Computed values

## rhombohedral Sc$_4$Zn$_3$Ga in R$\bar{3}$m
r²SCAN results
worst-axis ρ$_{0λ}$: 14.8 ×10⁻¹⁶ Ω m²

## tetragonal CaPt$_2$Al$_9$ in I4$_1$/amd
r²SCAN results
worst-axis ρ$_{0λ}$: 43.9 ×10⁻¹⁶ Ω m²

## orthorhombic LaNi$_5$Zn$_7$ in Imm2
r²SCAN results
worst-axis ρ$_{0λ}$: 33.9 ×10⁻¹⁶ Ω m²

## Y3Mg3Au2Al in P-62m
r²SCAN results
worst-axis ρ$_{0λ}$: 22.7 ×10⁻¹⁶ Ω m²

## rhombohedral La$_4$YMg$_2$ in R$\bar{3}$m
r²SCAN results
worst-axis ρ$_{0λ}$: 28.3 ×10⁻¹⁶ Ω m²

## orthorhombic Mg$_2$CrRh$_3$ in Cmmm
r²SCAN results
worst-axis ρ$_{0λ}$: 19.1 ×10⁻¹⁶ Ω m²

## Hf3Zr5N8 in R-3m
r²SCAN results
worst-axis ρ$_{0λ}$: 8.96 ×10⁻¹⁶ Ω m²

## tetragonal Ca$_2$MgPt$_3$Si$_4$ in P$\bar{4}$m2
r²SCAN results
worst-axis ρ$_{0λ}$: 21.0 ×10⁻¹⁶ Ω m²

## tetragonal Ni$_9$SnSb$_2$ in P4/mmm
r²SCAN results
worst-axis ρ$_{0λ}$: 20.7 ×10⁻¹⁶ Ω m²

## monoclinic Ta$_3$H$_2$ in C2/m
r²SCAN results
worst-axis ρ$_{0λ}$: 13.8 ×10⁻¹⁶ Ω m²

## ZrVAl in Amm2
r²SCAN results
worst-axis ρ$_{0λ}$: 47.5 ×10⁻¹⁶ Ω m²

## Sc2Mo4Cu3C3 in C2/c
r²SCAN results
worst-axis ρ$_{0λ}$: 37.8 ×10⁻¹⁶ Ω m²

## orthorhombic LaYGaAl in Amm2
r²SCAN results
worst-axis ρ$_{0λ}$: 34.6 ×10⁻¹⁶ Ω m²
degree of spin polarization of the current: 1 %

## orthorhombic Ti$_3$InN in Cmmm
r²SCAN results
worst-axis ρ$_{0λ}$: 31.6 ×10⁻¹⁶ Ω m²
degree of spin polarization of the current: 3 %

## tetragonal La$_2$Ir$_5$P$_2$ in P4/mmm
r²SCAN results
worst-axis ρ$_{0λ}$: 67.8 ×10⁻¹⁶ Ω m²

## rhombohedral La$_8$Sn$_3$Te$_4$S in R$\bar{3}$m
r²SCAN+rVV10 results
worst-axis ρ$_{0λ}$: 35.0 ×10⁻¹⁶ Ω m²